Calculated properties

Experimentally, SiO2 (quartz, P3121) has a mean surface energy of 0.78 J/m² (powder). PBE+D4 predicts that the (0001) surface of α-quartz SiO2 in P3221 (7.3 Å film) (remark: doubtful: it includes the strain energy of another functional's geometry) has a surface energy γ of 2.41 J/m^2.
DFT (LDA) predicts that WSnS2Se2 in P3m1, trigonal has a density of electronic states g(E) within roughly 0.4 eV on either side of the Fermi level of 0.250 states/eV per atom.